compound & case & functional & remark & binding energy relative to 2 separated H interstitials 4.1 Å deep in amorphous Al$_{2}$O$_{3}$ (positive for binding), with the Fermi level at the a-InGa$_{3}$Zn$_{2}$O$_{8}$ midgap [eV] \\
\hline
O-deficient site (V_O) with 2 H added, close to the a-Al$_{2}$O$_{3}$/a-InGa$_{3}$Zn$_{2}$O$_{8}$ interface & d$_{int}$ = 0.7 Å (in a-Al$_{2}$O$_{3}$, from interface #1) & HSE & one site in one model; a lower structure may be missing; the passivant doesn't stay bonded at the defect; binding against interstitial H probably comes from the glass's unlike sites, not an attraction; includes a wider rearrangement of the stack; an unsure charge correction; not checked against measurements & 0.67 \\